First-principles data

| compound | symmetry | case | functional | total (electronic + ionic) dielectric constant | experimental value |
|---|---|---|---|---|---|
| coesite (silica) | - | +2.4% (100) biaxial strain | r²SCAN | 5 | unstrained SiO2 (amorphous): static permittivity = 3.9 (298 K) |
| MgBiO3 | R-3 | - | r2SCAN+D4 | 22 | - |